Computed values

ordered Ca<sub>2</sub>Pb<sub>3</sub>As<sub>3</sub>O<sub>12</sub>Br<sub>0.5</sub>Cl<sub>0.5</sub> [P-3]; HSE; atomic volume 15.7 A^3/atom
InBiTe [Pnma]; r²SCAN; atomic volume 36.1 A^3/atom
Fr2KI3 [P-3m1]; PET-MAD-S 1.6 (machine-learned potential); atomic volume 55.5 A^3/atom
ordered Na<sub>0.5</sub>Li<sub>0.5</sub>BeP [P-3m1]; GGA-PBEsol; atomic volume 15.1 A^3/atom
Ba<sub>2</sub>Cu<sub>2</sub>Cd<sub>2</sub>S<sub>5</sub> [C2/m]; HSE; atomic volume 23.4 A^3/atom
VCr<sub>2</sub>Mn<sub>3</sub> [P4/mmm]; GGA-PBEsol; atomic volume 11.0 A^3/atom
Ga<sub>2</sub>Sn<sub>4</sub>BiAs [I-4]; SevenNet-l3i5 (machine-learned potential); atomic volume 32.4 A^3/atom
Mn<sub>2</sub>GeBr<sub>6</sub> [C2/m]; vdW-DF-C09; atomic volume 26.9 A^3/atom
Pd4Au5 [Immm]; PET-OMat-S (machine-learned potential); atomic volume 16.7 A^3/atom
La<sub>4</sub>HfAs<sub>5</sub> [I4]; PET-OMat-S (machine-learned potential); atomic volume 27.4 A^3/atom
K2SiH6 [P-3m1]; HSE; atomic volume 12.6 A^3/atom
BaRhCoSn2 [P4/nmm]; HSE; atomic volume 22.0 A^3/atom